Computed values

Within r²SCAN shifted to the HSE06 gap, CMTC (HgCd(SCN)4) [I-4, tetragonal] is found to have a photon energy hν at the 1 per micron onset of direct absorption of 3.79 eV, a calculated absorption onset relative to the band gap of 0.19 eV, a photon energy hν at the 10 per micron onset of direct absorption of 3.89 eV, an optical absorption coefficient for vertical transitions at a wavelength of 589 nm of 0.00 per μm and an ideal PCE at 0.5 μm absorber thickness (direct transitions only) of 0.3 %.
RbFeBP2O8(OH) [P21/c] was studied in HSE06, where its calculated E_gap equals 4.19 eV.
Within r2SCAN, Ag2In4Ga [C2/m, monoclinic] is found to have a Ga 4s orbital occupancy per atom of 1.2, a centre of gravity of the occupied Ga 4s states with respect to the Fermi energy of -6.43 eV, a Ga 4p orbital occupancy per atom of 2.3 and a centre of gravity of the occupied Ga 4p states with respect to the Fermi energy of -3.45 eV.
Ni5GeAs2 [Immm, orthorhombic] was studied in r2SCAN, where its Ni 3d orbital occupancy per atom equals 8.9, its centre of gravity of the occupied Ni 3d states with respect to the Fermi energy equals -2.21 eV, its Ge 4s orbital occupancy per atom equals 1.6, its centre of gravity of the occupied Ge 4s states with respect to the Fermi energy equals -9.53 eV, its Ge 4p orbital occupancy per atom equals 3.0 and its centre of gravity of the occupied Ge 4p states with respect to the Fermi energy equals -4.38 eV.
MgPdAs [F-43m, cubic] was studied in r2SCAN, where its ε2^inter(3 eV) equals 6.0 and its ε2^inter(5 eV) equals 8.7.
HgAu2Te2 [C2/m] was studied in r²SCAN+rVV10, where its effective hole mass parallel to a equals 0.057 m0, its mh* (⊥ ab plane) equals 1.1 m0 and its hole effective mass along b equals 1.4 m0.
KUSe2Cl [P2_1/m, monoclinic] was studied in HSE06, where its calculated direct band gap equals 2.46 eV.
Within r2SCAN, CaAl2SiO6 [P1] is found to have a B0 of 146 GPa.
Within r2SCAN, olivine-type dilithium tetrachlorozincate is found to have an avg. Bader vol. (Li) of 3.8 Å³, an avg. Bader vol. (Zn) of 12.4 Å³ and an avg. Bader vol. (Cl) of 30.7 Å³.
Within r2SCAN, Y2ZrS5 [Pnma, orthorhombic] is found to have an energy separation between the two highest valence bands of 0.12 eV.
Within r²SCAN+rVV10, YAgTe2 [Amm2, orthorhombic] is found to have a minimum silver–tellurium bond distance d_min of 2.86 angstrom and a minimum yttrium–tellurium bond distance d_min of 3.08 angstrom.
Within r2SCAN, Yb2Pd3Ge5 [Ibam, orthorhombic] is found to have a density of states at the Fermi level of 0.48 per eV per atom.
MnSn2I6 [P-31m, trigonal] was studied in r²SCAN+U+rVV10, where its effective mass of electrons equals 0.48 m0.
Within r2SCAN, YRh4CuSn2 [R-3m, rhombohedral] is found to have a bare plasma frequency ωpl of 3.66 eV, a square root of the mean-square Fermi velocity of 5.00 ×10⁵ m/s, a bulk resistivity × electron mean free path of 19.3 ×10⁻¹⁶ Ω m², a smallest principal plasma frequency of 2.50 eV, a max. plasma freq. of 4.12 eV and a best-axis ρλ of 15.5 ×10⁻¹⁶ Ω m².
Within r²SCAN+U+rVV10, RbCoMnCl6 [P1, triclinic] is found to have a hole effective mass at 4° from [1−10] of 3.1 m0.
Within r2SCAN, Gd2Co3Si5 [Ibam, orthorhombic] is found to have a Gd 5d orbital occupancy per atom of 2.5, a centre of gravity of the occupied Gd 5d states with respect to the Fermi energy of -3.10 eV, a Gd 4f orbital occupancy per atom of 7.1, a centre of gravity of the occupied Gd 4f states with respect to the Fermi energy of -4.68 eV, a Co 3d orbital occupancy per atom of 8.0 and a centre of gravity of the occupied Co 3d states with respect to the Fermi energy of -1.84 eV.